Simulation summary

Sr₃Au₄In (space group No. 71) / r2SCAN / mean Bader basin volume (Sr): 20.5 Å³ / mean Bader basin volume (Au): 36.5 Å³ / mean Bader basin volume (In): 28.8 Å³
RaPb₂BrF₅ (space group No. 129) / r2SCAN / mean Bader basin volume (Ra): 25.8 Å³ / mean Bader basin volume (Pb): 22.6 Å³ / mean Bader basin volume (Br): 37.6 Å³ / mean Bader basin volume (F): 13.8 Å³
Ca₂Cu (space group No. 62) / r²SCAN+rVV10 / mean Bader basin volume (Ca): 23.3 Å³ / mean Bader basin volume (Cu): 38.2 Å³
Mg₁₅Bi (space group No. 187) / r2SCAN / mean Bader basin volume (Mg): 17.4 Å³ / mean Bader basin volume (Bi): 52.2 Å³
LaMn₃Ti₄O₁₂ (space group No. 204) / r²SCAN+U / mean Bader basin volume (La): 16.3 Å³ / mean Bader basin volume (Mn): 10.5 Å³ / mean Bader basin volume (Ti): 6.9 Å³ / mean Bader basin volume (O): 11.9 Å³
AlCrTiO₆ (space group No. 102) / r²SCAN+U / mean Bader basin volume (Al): 3.2 Å³ / mean Bader basin volume (Cr): 6.3 Å³ / mean Bader basin volume (Ti): 6.7 Å³ / mean Bader basin volume (O): 11.6 Å³
Co4RhPd (space group F-43m) / r2SCAN / mean Bader basin volume (Co): 10.4 Å³ / mean Bader basin volume (Rh): 15.9 Å³ / mean Bader basin volume (Pd): 15.6 Å³
CdInNpBr₆ (space group No. 163) / r²SCAN+U / mean Bader basin volume (Cd): 17.2 Å³ / mean Bader basin volume (In): 33.3 Å³ / mean Bader basin volume (Np): 22.6 Å³ / mean Bader basin volume (Br): 41.5 Å³